First-principles data

| Crystal | Symmetry | Case | Functional | out-of-plane strain normal to (001) [%] |
|---|---|---|---|---|
| Ga₂AlP₃ | I-4m2 | (001) biaxial strain, ε = +1.5% | r²SCAN | -1.351 |
| Cs₂SrF₄ | I4/mmm | (001) biaxial strain, ε = -1% | r²SCAN | 0.592 |
| AlBP₂ | P-4m2 | (001) biaxial strain, ε = +1% | r²SCAN | -0.584 |
| Ir₃Ga₂Al | P4/mmm | (001) biaxial strain, ε = +1.5% | r²SCAN | -1.468 |
| BSi₂As | I-42d | (001) biaxial strain, ε = +1.5% | HSE06 | -0.967 |
| Sr₂MnSnO₆ | I4/m | (001) biaxial strain, ε = -2.4% | HSE06 | 1.911 |
| chalcopyrite CuAlTe₂ | - | (001) biaxial strain, ε = -1.6% | HSE06 | 1.783 |
| Ti8NbVCo2 | I4/mmm | +2% biaxial strain in the (001) plane | PBEsol | -2.244 |
| Sc₆CuAuIn₄ | I4/mmm | (001) biaxial strain, ε = -3% | r²SCAN | 4.429 |
| CuHg2InSe4 | I-4 | +0.5% biaxial strain in the (001) plane | r²SCAN | -0.737 |
| Ca₄La₄IrRu | I4/mmm | (001) biaxial strain, ε = +0.5% | r²SCAN | -0.386 |
| PoGa₂S₄ | I4/m | (001) biaxial strain, ε = +2.4% | r²SCAN | -0.415 |
| BaZrO₃ | I4/mcm | (001) biaxial strain, ε = -1.5% | PBEsol | 0.942 |
| Co₃CuAl₂ | P4mm | (001) biaxial strain, ε = -3% | PBEsol | 4.812 |
| Ti₂FeIr₂PdAl₂ | P-4m2 | (001) biaxial strain, ε = -1% | r²SCAN | 1.410 |
| FePd | I4₁/amd | (001) biaxial strain, ε = +0.5% | r²SCAN | -0.668 |
| Rb₂AuH₅ | I4mm | (001) biaxial strain, ε = +1.2% | HSE06 | -0.981 |
| NH4At | Imm2 | -1% biaxial strain in the (001) plane | r²SCAN | 0.944 |
| CdHg2Zn2Se5 | I-4m2 | -2% biaxial strain in the (001) plane | r²SCAN | 2.622 |
| Y2ScInN4 | P4/mmm | -1.5% biaxial strain in the (001) plane | r²SCAN | 0.926 |
| LaPtSi | I4₁md | (001) biaxial strain, ε = -1% | r²SCAN | 0.954 |
| Ba2Lu2O5 | P4/mmm | -3% biaxial strain in the (001) plane | r²SCAN | 3.106 |
| Sc₃AlN₄ | I4/mmm | (001) biaxial strain, ε = +0.5% | HSE06 | -0.311 |
| K₂AgSbO₄ | I-4 | (001) biaxial strain, ε = -2% | r²SCAN | 3.704 |